First-principles data

free film of body-centred tetragonal (P42/mnm) GaN, bare, from bulk and surface energies alone by LDA on r²SCAN+rVV10 geometries (remark: the same calculation in r2SCAN+rVV10 missed its lab check; rough under about 2 nm) → thickness below which it is more stable than the wurtzite (P63mc) phase (at that phase's density) 1.3 nm